Simulation summary

At the r²SCAN+rVV10, harmonic level, tantalum diantimonide (C2/m) (element: Sb) shows a square root of the one-axis MSD of antimony atoms at 298 K from vdW-corrected r²SCAN of 0.065 Å. According to r²SCAN+rVV10, harmonic, pyrite-type platinum diantimonide (element: Sb) has a square root of the one-axis MSD of antimony atoms at 298 K from vdW-corrected r²SCAN of 0.066 Å.